{"compound": "monoclinic hafnium(IV) oxide", "space_group": "P2_1/c", "system": "S atom occupying an O lattice site, charge -1, spin 1/2, on the O site with 3 Hf at a mean 2.08 Å, about C1 symmetry, nucleus: O with 3 Hf at 2.02 to 2.15 Å, 2.15 Å from the atom with the most spin", "method": "DD-PBE0 on HSE06 geometries", "isotropic ¹⁷O hyperfine coupling a [MHz]": -2.55, "axial ¹⁷O hyperfine coupling b (A∥ = a + 2b) [MHz]": -2.39, "quadrupole coupling eQVzz/h of ¹⁷O [MHz]": 1.61, "net spin on the atom (in its Voronoi cell) [electrons]": 0.053}
{"compound": "alpha-quartz SiO2", "space_group": "P3221", "system": "Fe on Si's site, charge 0, spin 2, about C2 symmetry, nucleus: O with 1 Si at 1.62 Å and 1 Fe at 1.76 Å, 1.76 Å from the atom with the most spin, mean of 2 alike", "method": "DD-PBE0 on HSE06 geometries", "isotropic ¹⁷O hyperfine coupling a [MHz]": -16.3, "axial ¹⁷O hyperfine coupling b (A∥ = a + 2b) [MHz]": -3.92, "quadrupole coupling eQVzz/h of ¹⁷O [MHz]": -4.98, "net spin on the atom (in its Voronoi cell) [electrons]": 0.081}